First-principles data

Calculations on cubic VPtSi (No. 216) (in the VCoSi lattice) with PBEsol yield a net spin moment of 0.18 Bohr magnetons per atom. Calculations on orthorhombic HfZrVN3 (No. 44) with PBE yield a net spin moment of 0.22 Bohr magnetons per atom.